Calculations on O at the Σ3 (111)[1-10] symmetric tilt grain boundary in bcc W (interstitial, 1.44 solute atoms per nm²) with LAK + Landauer transport (remark: the same calculation in r2SCAN missed its lab check on pure metals' clean boundaries; may not be converged) yield a ΔγGB (specific resistance change from the clean GB) of -0.12 fΩ m², an area-specific resistance of 1.56 fΩ m², a R̄ of 53.4 % and a Landauer conductance per unit area of 0.3432 ×10¹⁵ S/m².
With r²SCAN + Landauer transport, we obtain for S substituting for Ni at the Σ5 (310)[001] symmetric tilt grain boundary in CsCl-type NiAl (3.86 solute atoms per nm²) (remark: this method missed its lab check on pure metals' clean boundaries; may not be converged) a ΔγGB (specific resistance change from the clean GB) of 0.749 fΩ m², an area-specific resistance of 1.32 fΩ m², a R̄ of 56.9 % and a Landauer conductance per unit area of 0.4304 ×10¹⁵ S/m².
With LAK + Landauer transport, we obtain for the F-doped asymmetric (10 -6 -4 1)/(8 -6 -2 -9) grain boundary (70°) in hcp Ru (lowest arrangement found, 7.94 solute atoms per nm²) (remark: the same calculation in r2SCAN missed its lab check on pure metals' clean boundaries; the solute changed the boundary's structure; a lower structure may exist) a ΔγGB (specific resistance change from the clean GB) of 0.414 fΩ m², an area-specific resistance of 1.18 fΩ m², an average reflection probability R for electrons incident from the (10 -6 -4 1) grain of 62.8 %, an average reflection probability R for electrons incident from the (8 -6 -2 -9) grain of 67.3 % and a Landauer conductance per unit area of 0.5519 ×10¹⁵ S/m².
Calculations on Co substituting for Cu at the (211) twin boundary in θ-CuAl2 (1.36 solute atoms per nm²) with r²SCAN + Landauer transport (remark: this method missed its lab check on pure metals' clean boundaries; may include another fault beside the boundary; may not be converged) yield a ΔγGB (specific resistance change from the clean GB) of 0.041 fΩ m², an area-specific resistance of 0.955 fΩ m², a R̄ of 47.6 % and a Landauer conductance per unit area of 0.4986 ×10¹⁵ S/m².